An O atom (neighbours Ga at 1.83 Å (which has 4 O), In at 2.11 Å (6 O), In at 2.18 Å (6 O), In at 2.27 Å (6 O)) in amorphous InGaZnO4 (quenched structure 5, no defects, broadening of 1 eV, energy axis shifted so the ZnO peak matches experiment) was studied in r²SCAN with a full core hole (remark: such values missed their lab check; a learned potential made the glass), where its onset of the O K-edge absorption (where the cross-section reaches 0.25 Mb) equals 532.52 eV, its centroid of the O K-edge absorption (over 528 to 548 eV) equals 538.67 eV, its peak energy of the O K-edge absorption (1st of 2 peaks) equals 533.9 eV and its peak energy of the O K-edge absorption (2nd of 2 peaks) equals 538.1 eV.
Within r²SCAN+rVV10, one NO molecule in a-Si4O5N2 (most favorable site in one cell, center to nearest glass atom 2.94 Å before insertion, shortest contact after insertion 2.77 Å for N–O) (remark: not checked against measurements; a learned potential made the glass; the search can miss sites where the gas takes an electron or reacts) is found to have a solution energy (from the free gas, negative if bound) of -0.38 eV and a zero-point correction to the solution energy of 0.03 eV.
Within ωB97M-V//ωB97X-D3(BJ), the gas-phase unimolecular decomposition of the AlBr3(CO) cation to AlBr2(CO) + Br⁺ (remark: not checked against measurements) is found to have a dissociation energy at 0 K of 6.00 eV.
a substrate-free ZrO2 film with a thickness of 2 cation layers, cut parallel to the (100) plane of the polar Pca21 crystal (polar along c, each face carrying 2 × 2 F in place of 2 O per 26 Å²) was studied in r²SCAN+rVV10 (remark: not checked against measurements), where its polar displacement in the film's middle as a share of the bulk's (along the bulk's direction) equals 104 %, its polar displacement of the cations relative to the anions in the film's middle (in-plane magnitude) equals 0.300 Å and its polar displacement of the cations relative to the anions in the film's middle (out-of-plane magnitude) equals 0.000 Å.
The band of the bend of H bonded to Ge and Si (the higher in wavenumber of 2 such; one mode per cell) at the reacting site after the step H* + H* → H2(g) (with both atoms from the first of two neighbouring top atoms that aren't dimerised (SiH-H and GeH-H); each site atom also has an outer H) on H-covered Si(001)-2×1 (2.4 nm² cell) was studied in r²SCAN+rVV10 (remark: the product may have lower forms), where its share of the named motion in the band equals 75 %.
Ir grown on Ir(211) by thermal ALD with alternating CpIr(CO)2 and CH3OH pulses (doses: 10 Pa for 2 s then 100 Pa for 10 s, with 5 s purges) was studied in a mean-field microkinetic model on rev-vdW-DF2 (worse than guessing on published processes) (remark: this model missed its lab check; every site acts as a step edge in the model; the precursor already loosens a ligand as it lands; the model has no sink for the precursor's carbon, so any that stays limits growth; no growth of Ir, with solid C favoured; that may be false, as this functional puts deposition too far uphill), where its net Ir growth per cycle (200 °C) equals 0.00 atoms/nm² and its net Ir growth per cycle (300 °C) equals 0.00 atoms/nm².
O-vacancy defect near the interface between Si4O5N2 and Si(001) (z = 3.4 Å into a-Si4O5N2 (z = 0 at interface 2), bonding neighbors: 2 Si) was studied in TASK (remark: one site in one model; the same calculation in HSE06 missed its lab check), where its effective correlation energy U (charge +1) equals -1.23 eV.
Within RPBE, Si at the Σ3 (112)[1-10] symmetric tilt grain boundary in bcc Mo (one solute atom per 0.73 nm²) (remark: the same calculation in r2SCAN missed its lab check) is found to have a segregation energy from a substitutional site in bulk Mo (negative if bound) (most stable site) of -0.18 eV.
The band of the N-H stretch of NH bonded to two Si (the higher in wavenumber of 2 such; one mode per cell) at the reacting site after the step N-H* + Hf(OMe)4 → N-Hf(OMe)3* + MeOH on β-Si3N4(0001) with 6.0 NH2/nm² and 6.0 NH/nm² (computational cell 1.5 nm² in area) was studied in r²SCAN+rVV10 (remark: not checked against measurements; the product may have lower forms), where its infrared intensity (per cell, field normal to the surface) equals 2.5 km/mol.
the gas-phase ion-pair formation e⁻ + Pd(allyl)(NH2) → Pd(allyl)⁺ + NH2⁻ + e⁻ was studied in ωB97M-V//ωB97X-D3(BJ) (remark: not checked against measurements), where its thermochemical threshold energy at 0 K equals 8.39 eV.
The reaction Hf-O + NH3 → Hf-NH2 + H-O of one molecule with one Hf-O bond in a-HfO2 (single site chosen for a low-energy TS and product: bond length 1.92 Å, Hf under attack bound to 7 O, departing O bound to 2 Hf with a bond angle of 113°) was studied in transition-state theory on r²SCAN+rVV10 (remark: not checked against measurements; a learned potential made the glass; other bonds change too; the search is unsure in glasses with a metal; includes the molecule's move from another atom, where it may react more easily; the attacked bond doesn't fully break; no tunnelling or back reaction), where its log10 of the rate constant in s⁻¹ (once the molecule is beside the bond, 400 °C) equals 8.6 and its log10 of the rate constant in s⁻¹ (once the molecule is beside the bond, 900 °C) equals 10.6.
The reaction MoCl5 → MoCl4* + Cl* at a full inhibitor layer of benzenethiol (bound by PhSH → C6H5* + S* + ½ H2; 2.0 per nm²), less one molecule per cell, on clean W(110) surface (1.48 nm² of surface per supercell) was studied in r²SCAN+rVV10 (remark: not checked against measurements; from a constrained structure, not a true saddle), where its transition-state energy (relative to the separated reactants) equals -5.67 eV and its shift of the transition-state energy by the inhibitor (inhibited less uninhibited surface, each at its best site) equals 1.09 eV.
Within CCSD(T)//ωB97X-D3(BJ), electron-impact ion-pair formation from gas-phase GeH(NH2) yielding GeH⁺ and NH2⁻ (remark: not checked against measurements) is found to have a thermochemical threshold energy at 0 K of 10.82 eV.
A V atom (in Cl2OV; bonded to O and 2 Cl, and to O of the surface) of the adsorbed product of the step O-H* + VOCl3 → O-VOCl2* + HCl on (101) surface of α-cristobalite SiO2 with a single-silanol density of 4.9 nm⁻² (adsorbed at a surface density of 0.61 × 10¹⁴ per cm²) was studied in PBEsol ΔSCF on r²SCAN+rVV10 geometries (remark: its lab check passed, but had no case like this; its calibration, in a metal, may not carry over; the product may have lower forms; less sure, as electrons probably drifted into a level that the hole pulls down; less sure for a transition metal in a compound), where its core-level V 2p3/2 binding energy (from the vacuum level of the adsorbate-free surface, calibrated to one measured line) equals 523.20 eV.
C at the (11-24)[1-100] symmetric tilt grain boundary in hcp Ru (interstitial, 1.55 solute atoms per nm²) was studied in PBEsol + Landauer transport (remark: the same calculation in r2SCAN missed its lab check on pure metals' clean boundaries; may not be converged), where its specific resistance added to the clean boundary's equals -0.092 fΩ m², its specific resistance equals 0.649 fΩ m², its mean electron reflection probability equals 53.2 % and its Landauer conductance per area equals 0.8198 ×10¹⁵ S/m².
the Σ17 (223) symmetric tilt CSL boundary about the [1-10] axis in fcc Cu was studied in RPBE (remark: not checked against measurements; may depend on the cell's size), where its work of separation equals 1.93 J/m².
Within r²SCAN+rVV10, HfCp2Me2 adsorbed on amorphous Al2O3 with 7.2 OH per nm² (undissociated, 0.90 molecules/nm²) (remark: one small patch, and a learned potential made the glass; the surface is metastable, as it has a lower form) is found to have a deformation energy of the surface of 0.06 eV, a deformation energy of the adsorbate of 0.03 eV, an interaction energy of the deformed adsorbate and surface of -1.09 eV and a nonlocal dispersion term of the adsorption energy of -0.62 eV.
Within rev-vdW-DF2, cyclo[CH(SiH2)CHCHCHCH]* → Cp(ads) + SiH2* on the Si-terminated (10-12) surface of NbSi2 (remark: this method missed its lab check) is found to have an activation barrier from the adsorbed reactant of 0.91 eV.
Within r²SCAN-D4//ωB97X-D3(BJ), the gas-phase dissociative ionization e⁻ + SnH2(py) → SnH2 + pyridine⁺ + 2 e⁻ (py: pyridine) (remark: not checked against measurements) is found to have a thermochemical threshold energy at 0 K of 9.83 eV.
the formation of NiH(SiHCl2)(PF3)3 from Ni(PF3)3 and SiH2Cl2 by gas-phase oxidative addition was studied in ωB97X-D3(BJ) (remark: the bond is only partly broken in the product), where its Si-H distance (broken bond, in the product) equals 1.65 Å, its Si-H Mayer bond order (broken bond, in the product) equals 0.52, its Ni-Si distance (new bond in the product) equals 2.30 Å, its Ni-Si Mayer bond order (new bond in the product) equals 0.60, its Ni-H distance (new bond in the product) equals 1.54 Å and its Ni-H Mayer bond order (new bond in the product) equals 0.43.
polar orthorhombic (Pca21) Hf0.5Zr0.5O2 with Zn on 9.38% of the cation sites and compensating vacancies on 4.69% of the O sites (stress-free, one quasi-random Zr15Hf14Zn3O61 cell) was studied in r²SCAN+rVV10, where its volume per cation site equals 33.29 Å³ and its mean polar displacement of the anions from their fluorite sites equals 0.242 Å.
Within PBEsol + defect scattering theory, Pt2Al3 (P-3m1, #164) (remark: not checked against measurements; spin-orbit coupling would change it) is found to have a residual resistivity per at.% of excess Pt (dilute limit, with interstitial Pt as the compensating defect) of 27.7 μΩ cm.
Within r²SCAN+rVV10, NMe3 adsorbed on bare TiN(100) (undissociated, 0.86 molecules/nm²) (remark: this method missed its lab check) is found to have an adsorption energy (negative if bound) of -1.12 eV.
the gas-phase dissociative ionization e⁻ + AlCl2(Me-amd) → AlCl(Me-amd) + Cl⁺ + 2 e⁻ (Me-amd: N,N'-dimethylacetamidinato) was studied in r²SCAN-D4//ωB97X-D3(BJ) (remark: not checked against measurements), where its thermochemical threshold energy at 0 K equals 18.27 eV.
the gas-phase dissociation [(TaCl5)2]⁺ → TaCl5⁺ + TaCl5 was studied in ωB97M-V//ωB97X-D3(BJ) (remark: not checked against measurements), where its dissociation energy at 0 K equals 1.20 eV.
Within HSE06 ΔSCF on r²SCAN geometries, the Sn-Al pair (Sn_Zn–Al_Zn) in ZnO (charge +1, atom: O with 1 Al at 1.76 Å, 2 Zn at 2.00 Å and 1 Sn at 2.39 Å, 1.8 Å from the defect) (remark: such values missed their lab check) is found to have a core-level O 1s binding-energy shift (relative to the perfect crystal) of 0.05 eV.
Substitutional Fe (Fe_Ge) in Ge (spin magnetic moments of 5 and 4 μB in charge states -1 and -2, respectively) was studied in HISS (remark: such values missed their lab check), where its emission width at 0 K (electron capture at charge -1) equals 0.06 eV and its emission width at 0 K (hole capture at charge -2) equals 0.06 eV.